First-principles data

1. SnS2, two-dimensional structure, in-plane strain: +4.5%, biaxial: PBEsol electron band mass 0.41 m_e
2. GeSi7C8 (space group P3m1), uniaxially strained by -1.5% along [0001]: GFN1-xTB (tight binding) electron band mass 0.55 m_e
3. Ca2BiNbO6 (space group Pmm2): PBEsol (remark: doubtful) electron band mass 2.26 m_e
4. YLuSi2O7 (space group C2/c): PBEsol electron band mass 0.48 m_e